tetragonal BaAu4Bi2 (I4/mmm) by r²SCAN+rVV10 -> reflectance (λ = 450 nm) 54 %, reflectance (λ = 550 nm) 52 %, reflectance (λ = 633 nm) 58 %, reflectance (λ = 650 nm) 59 %
monoclinic Y2ScIn3Te6 (C2/m) by r²SCAN+rVV10 -> average Bader charge of Y 1.83 e, average Bader charge of Sc 1.68 e, average Bader charge of In 0.57 e, average Bader charge of Te -1.17 e
Hf3GeN2 (P63/mmc) by r²SCAN -> single-crystal elastic constant C11 348 GPa, single-crystal elastic constant C12 120 GPa, single-crystal elastic constant C13 154 GPa, single-crystal elastic constant C33 313 GPa, single-crystal elastic constant C44 130 GPa
tetragonal Ni9Sn2Sb (P4/mmm) by r²SCAN -> width of the energy range where the principal components of Re ε differ in sign 0.00 eV, mean imaginary part of the interband dielectric function from 800 to 2500 nm 56
Tl3Mg2US6 (C2/m) by r²SCAN -> average Bader charge of Tl 0.61 e, average Bader charge of Mg 1.71 e, average Bader charge of U 2.18 e, average Bader charge of S -1.24 e
hexagonal SrIr6Si4 (P-6m2) by r²SCAN -> position of the reflectivity dip 690 nm, reflectivity at the dip 48 %
monoclinic K2VH2F8 (P2_1/c) by r²SCAN+U -> mean V spin magnetic moment including the spin polarization it induces 1 μB
cubic Pd3Bi2Se2 (I2_13) by r²SCAN -> position of the reflectivity dip 540 nm, reflectivity at the dip 48 %
monoclinic Ba2Mn(OH)6 (P2_1/c) by r²SCAN+U -> average Bader charge of Ba 1.63 e, average Bader charge of Mn 1.54 e, average Bader charge of O -1.34 e, average Bader charge of H 0.54 e
tetragonal BaAu6Sb2 (P4/mmm) by r²SCAN -> width of the energy range where the principal components of Re ε differ in sign 0.00 eV, mean imaginary part of the interband dielectric function from 800 to 2500 nm 28
triclinic MgMn5Cr(PO4)6 (P1) by r²SCAN+U -> net spin moment 0.03 μB/atom
monoclinic Eu(BF4)2 (C2/m) by r²SCAN -> G 16.2 GPa, E 44.0 GPa, Poisson ratio (ν) 0.36, density ρ 4.27 g cm⁻³, bulk modulus under hydrostatic loading 48.7 GPa, AU 17
monoclinic SrCu2F6 (C2/m) by r²SCAN -> G 20.0 GPa, E 54.0 GPa, Poisson ratio (ν) 0.35, density ρ 4.24 g cm⁻³, bulk modulus under hydrostatic loading 59.4 GPa, AU 3.2
orthorhombic HfTaW14 (Cmmm) by r²SCAN -> volume 16.2 Å³/atom
rhombohedral RbTlAl2Cl8 (R-3) by r²SCAN+rVV10 -> enthalpy of formation -1.90 eV atom⁻¹
orthorhombic CaYCuS3 (Pnma) by r²SCAN+SOC -> energy separation of the spin-split valence bands 0.00 meV, valence-band spin-splitting constant 0.00 eV Å, magnitude of the conduction-band spin splitting 0.00 meV, SOC-induced spin-splitting parameter α (conduction band) 0.00 eV Å